Calculations on the O-site N dopant in low-density a-InGaZnO4 (5.53 g/cc) (at an O site originally bonded to Ga at 1.90 Å, In at 2.25 Å, In at 2.25 Å, In at 2.32 Å) with r2SCAN meta-GGA (remark: a learned potential made the glass; not checked against measurements, and a related check on crystals missed; a single hole may be bound too weakly; one site in one model) yield an effective correlation energy U of 0.20 eV.